At the HSE06 ΔSCF on r2SCAN+rVV10 geometries level, a Mo atom (in C4H13MoN2O; bonded to 2 N and O, and to O of the surface) of the adsorbed product of the step O-Mo(NMe2)3* + H2O → O-Mo(NMe2)2(OH)* + HNMe2 (earlier: Mo(NMe2)4 binds at O-H and loses NMe2 as HNMe2) on α-cristobalite SiO2(101) with 4.9 single silanols per nm² (coverage 0.61 per nm²) (remark: not checked against measurements; not fully relaxed in its magnetic state; the product may have lower forms; less sure for a transition metal in a compound) shows a core-level Mo 3d5/2 binding-energy shift (relative to Mo bonded to 4 N in gaseous Mo(NMe2)4) of 1.61 eV.